Simulation summary

SevenNet-l3i5+D3(BJ) (machine-learned potential) predicts that substitutional Sn on the In site (Sn_In) (next to 3 As and 1 Sb) in InAl2As2Sb in Pm (site fraction 1/4) has a substitution energy of 0.5 eV.

r2SCAN+SOC gives substitutional Ru on the Pd site (Ru_Pd) in kotulskite (palladium monotelluride) in P6_3/mmc (site fraction 1/16) a substitution energy of 0.7 eV.

r2SCAN+rVV10 gives substitutional Co on the Ni site (Co_Ni) in NiS6F2 in C2/m (site fraction 1/4) (remark: not the ground state) a substitution energy of 0.0 eV.

r2SCAN+rVV10 predicts that P substituting for Se in CdZn5SeTe5 in P3m1 (1 in 4) (remark: doubtful: it includes the strain energy of another functional's geometry) has a substitution energy of 2.0 eV.

DFT (PBEsol) gives substitutional Al on the Ga site (Al_Ga) (7-fold site) in Y3Cu2Ga7 in C2/m (site fraction 1/21) a substitution energy of 0.0 eV.

HSE06 hybrid DFT gives substitutional Li on the Au site (Li_Au) in Pt6AuGa in P4/mmm (site fraction 1/4) (remark: doubtful: it includes the strain energy of another functional's geometry) a substitution energy of -1.9 eV.

DFT (PBEsol) predicts that substitutional Mn on the Ti site (Mn_Ti) (site 1 of 4) in Ti5Mo3 in Pmm2 (site fraction 1/20) has a substitution energy of -0.1 eV.

r2SCAN meta-GGA predicts that Sb substituting for Mg in Mg6SiO8 in Fm-3m (1 in 12) has a substitution energy of 9.4 eV.

DFT-LDA predicts that Bi substituting for Sb in In3AlP3Sb in Pm (1 in 4) (remark: doubtful: it includes the strain energy of another functional's geometry) has a substitution energy of 0.5 eV.

r2SCAN+SOC predicts that substitutional Ag on the Cu site (Ag_Cu) in Ti3Co2Cu3 in P-62m (site fraction 1/9) (remark: doubtful: it includes the strain energy of another functional's geometry) has a substitution energy of 0.3 eV.

r2SCAN meta-GGA predicts that substitutional Br on the P site (Br_P) (4-fold site) in molybdenum diphosphide in Cmc2_1 (site fraction 1/24) has a substitution energy of 2.3 eV.

SevenNet-l3i5 (machine-learned potential) predicts that substitutional Ba on the Sr site (Ba_Sr) in Sr2Pd3 in C2/c (site fraction 1/12) has a substitution energy of 0.2 eV.

DFT (PBEsol) gives substitutional Ni on the Co site (Ni_Co) (4-fold site) in FeCo6P4 in P-6m2 (site fraction 1/18) (remark: not the ground state) a substitution energy of 0.1 eV.

OFR2 predicts that substitutional Si on the As site (Si_As) in Ba2As in Pnma (site fraction 1/8) (remark: doubtful: it includes the strain energy of another functional's geometry) has a substitution energy of 1.6 eV.

HSE06 hybrid DFT gives substitutional Re on the Pt site (Re_Pt) in L12 TiPt3 in Pm-3m (site fraction 1/24) (remark: doubtful: it includes the strain energy of another functional's geometry) a substitution energy of 1.0 eV.

r2SCAN meta-GGA predicts that substitutional B on the Se site (B_Se) in a sheet of Pd2Te2SeS (site fraction 1/4) (remark: doubtful: it includes the strain energy of another functional's geometry) has a substitution energy of 2.7 eV.

DFT (PBEsol) predicts that substitutional Ag on the In site (Ag_In) (4-fold site) in MgLa2Zn4In3 in C222 (site fraction 1/9) has a substitution energy of 0.7 eV.

HSE06 hybrid DFT predicts that substitutional Bi on the Ta site (Bi_Ta) in TiTaSn4 in I4/mcm (site fraction 1/4) has a substitution energy of 1.6 eV.

SevenNet-0 (machine-learned potential) gives substitutional Ta on the Nb site (Ta_Nb) (next to 6 Nb and 2 Ti) in TiNb8 in I4/mmm (site fraction 1/24) a substitution energy of 0.0 eV.

DFT (PBEsol) predicts that substitutional Cr on the vanadium site (Cr_V) (14-fold site) in V8W in I4/mmm (site fraction 1/24) has a substitution energy of -0.1 eV.

DFT (PBEsol) gives substitutional Se on the Sb site (Se_Sb) (next to 4 Ga) in GaAlAsSb in P3m1 (site fraction 1/9) (remark: doubtful) a substitution energy of -0.2 eV.

PET-OMAD-S (machine-learned potential) gives substitutional Sb on the Te site (Sb_Te) (site 4 of 4) in Hg3Zn5S4Te4 in Pm (site fraction 1/8) a substitution energy of 1.2 eV.

r2SCAN meta-GGA predicts that substitutional Pt on the Pd site (Pt_Pd) (site 2 of 2) in Pd2NiAg3Sn2 in Pm (site fraction 1/8) has a substitution energy of 0.1 eV.

r2SCAN meta-GGA gives substitutional Mn on the Fe site (Mn_Fe) in SrRuFeO6 in P312 (site fraction 1/6) (remark: doubtful) a substitution energy of -1.6 eV.